Simulation summary

Compound & Symmetry & System & Theory & Remark & Result \\
\hline
trigonal CSi$_3$ & No. 156 & (11-20) face, 5.1 Å slab & PW91 & - & density of states within about 0.2 eV of the Fermi level 0.477 states/eV per atom \\
rhombohedral InO$_4$ScZn & No. 160 & - & r2SCAN & doubtful: it includes the strain energy of another functional's geometry & energy of formation -2.43 eV/atom \\